DFT results

4H-SiC, substitutional mercury on the silicon site (HgSi), 4H polytype, charge +1, spin 3/2, on the hexagonal site of Si, about C3v symmetry, nucleus: Si with 4 C at 1.88 to 1.89 Å, 3.36 Å from the atom with the most spin, mean of 3 alike
functional: r²SCAN on HSE06 geometries
Voronoi atomic spin population ρ: -0.001 electrons

polar orthorhombic HfO2 [Pca21, no. 29], substitutional yttrium on the hafnium site next to substitutional tantalum on the hafnium site (YHf–TaHf), charge +1, spin 1/2, about C1 symmetry, nucleus: Ta with 7 O at 1.92 to 2.25 Å, part of the defect, 4.84 Å from the atom with the most spin
functional: r²SCAN on HSE06 geometries
remark: the electron may be partly the host's own
Voronoi atomic spin population ρ: 0.000 electrons

Si, substitutional zinc next to substitutional tellurium (ZnSi–TeSi), charge +1, spin 1/2, about Cs symmetry, nucleus: Si with 4 Si at 2.35 to 2.36 Å, 3.79 Å from the atom with the most spin, mean of 2 alike
functional: PBEsol on HSE06 geometries
remark: probably depends on the cell's size
Voronoi atomic spin population ρ: 0.016 electrons